Simulation summary

Formula & Symmetry & Method & Elastic shear modulus [GPa] & Modulus of elasticity [GPa] & Poisson's ratio (μ) & Density [g/cm^3] & Bulk modulus of elasticity [GPa] & Universal elastic anisotropy (A$_U$) \\
\hline
Ag2S2SeTe & Cc, #9 & r²SCAN & 11.7 & 30.9 & 0.32 & 5.50 & 24.4 & 2.2 \\